{"formula": "rhombohedral barium bismuth tantalum oxide Ba2BiTaO6", "sg": "R-3", "case": "v_O⁰ center, 40-atom cell, from the pure elements", "xc": "r²SCAN+D3(BJ)-ATM", "remark": "doubtful: it includes the strain energy of another functional's geometry", "defect formation energy [eV]": 4.55}
{"formula": "trigonal Fe2Al intermetallic", "sg": "P-3m1", "case": "(0001) surface plane, 7.6 Å film", "xc": "DFT-HSE06", "remark": "doubtful", "work function Φ [eV]": 3.64}
{"formula": "tetragonal Zr3Pd5 intermetallic", "sg": "P4/mmm", "xc": "HISS", "average DOS within approximately ±0.4 eV of the Fermi level [states/eV per atom]": 0.395}
{"formula": "tetragonal Al3AsSb2", "sg": "I-4m2", "case": "v_Sb⁰ center, 54-atom cell, from the pure elements", "xc": "DFT-HSE06", "remark": "doubtful: it includes the strain energy of another functional's geometry", "defect formation energy [eV]": 3.78}
{"formula": "trigonal vanadium cobalt nickel silicide VCo2NiSi5", "sg": "P3m1", "case": "Ge_Si center (site 1 of 5), 1 in 20", "xc": "r²SCAN+rVV10", "substitutional energy [eV]": 0.69}
{"formula": "orthorhombic scandium indium gallium nitride Sc2InGaN4", "sg": "Pmmm", "case": "v_Sc⁰ center, 32-atom cell", "xc": "r²SCAN+D3(BJ)", "remark": "doubtful: the moment doesn't fit the electron count, so bands are partly filled on this k-mesh", "M_tot per cell [μ_B]": 2.796, "maximum local spin moment [μ_B]": 0.332}
{"formula": "monoclinic Ag5Sn intermetallic", "sg": "C2/m", "xc": "TPSS", "formation energy per atom [eV atom⁻¹]": -0.04}
{"formula": "rhombohedral Ca2AuO2Cl", "sg": "R-3m", "xc": "DFT-HSE06", "atomic volume [Å3/atom]": 19.1}
{"formula": "tetragonal Ta2MoCo9 intermetallic", "sg": "P4/mmm", "case": "Cu_Co center (site 3 of 4), 1 in 36", "xc": "DFT-HSE06", "substitutional energy [eV]": 0.21}
{"formula": "tetragonal Sr3Ca4Zn intermetallic", "sg": "P4/mmm", "case": "(110) surface plane, 13.7 Å film", "xc": "DFT-HSE06", "average DOS within approximately ±0.2 eV of the Fermi level [states/eV per atom]": 0.887}
{"formula": "hexagonal Mg3Zr4 intermetallic", "sg": "P6_3/m", "xc": "DFT-PBEsol", "lowest optical-branch frequency at the BZ center (negative for an imaginary mode) [cm^-1]": 70.59}
{"formula": "hexagonal La12PdAuIn4 intermetallic", "sg": "P-62m", "xc": "DFT-r2SCAN", "ρ_calc [g/cm³]": 6.991, "average nearest-neighbor distance [Å]": 3.234, "cell length a [Å]": 9.093, "unit-cell parameter c [Å]": 8.059, "avg. distance from Pd to its 6 NNs [Å]": 2.971, "avg. distance from Au to its 6 NNs [Å]": 3.144}
{"formula": "Hf6InGaN", "sg": "P3m1", "xc": "mBEEF", "atomic volume [Å3/atom]": 18.4}
{"formula": "Fe2Al3Si", "sg": "Fd-3m", "case": "As substituting for Al, 1 in 12", "xc": "DFT-PBEsol", "substitutional energy [eV]": 1.13}
{"formula": "tetragonal Y4ScAg5 intermetallic", "sg": "P4/mmm", "case": "(110) surface plane, 5.0 Å film", "xc": "DFT-PBEsol", "calculated band gap [eV]": 0.00}
{"formula": "A15 Nb3Sb", "case": "v_Sb⁰ center, 32-atom cell, Sb-rich", "xc": "PET-OMat-S (machine-learned potential)", "defect formation energy [eV]": 4.39}
{"formula": "orthorhombic strontium silver selenide SrAg5Se4", "sg": "Immm", "xc": "DFT-r2SCAN", "average DOS within approximately ±0.2 eV of the Fermi level [states/eV per atom]": 0.462}
{"formula": "MnFeNiGa", "sg": "F-43m", "xc": "DFT-r2SCAN", "average DOS within approximately ±0.4 eV of the Fermi level [states/eV per atom]": 0.636, "DOS spin polarization near EF [%]": 52.80, "maximum local spin moment [μ_B]": 3.184, "orbital magnetic moment of the most magnetic element [μ_B]": 0.019}
{"formula": "triclinic strontium molybdenum nitride SrMoN3", "sg": "P1", "case": "Se_N center (site 4 of 6), 1 in 18", "xc": "DFT-r2SCAN", "cell length a [Å]": 3.723, "unit cell dimension b [Å]": 6.308, "unit-cell parameter c [Å]": 6.701, "average distance from the dopant site to its nearest neighbor [Å]": 2.535, "volume change per atom [%]": 3.369}
{"formula": "orthorhombic tantalum tin selenide Ta2SnSe4", "sg": "Imm2", "case": "(100) surface plane, 8.5 Å film", "xc": "r²SCAN+SOC", "remark": "doubtful: it includes the strain energy of another functional's geometry", "specific surface energy [J/m²]": 0.82}
{"formula": "LiCd2GaSe4", "sg": "I-42m", "xc": "DFT-PBEsol", "atomic volume [Å3/atom]": 25.7}
{"formula": "tetragonal Sc2SbTe", "sg": "P4/mmm", "xc": "DFT-r2SCAN", "cell length a [Å]": 4.159, "unit-cell parameter c [Å]": 5.875, "ρ_calc [g/cm³]": 5.544, "average nearest-neighbor distance [Å]": 2.938, "separation of the closest pair of atoms [Å]": 2.938}
{"formula": "orthorhombic Zn2PN3", "sg": "Cmc2_1", "case": "Se_P center, 1 in 6", "xc": "DFT (LDA)", "M_tot per cell [μ_B]": 1, "maximum local spin moment [μ_B]": 0.434}
{"formula": "Sr2NiCu", "sg": "P63/mmc", "xc": "HSEsol", "average DOS within approximately ±0.2 eV of the Fermi level [states/eV per atom]": 0.598}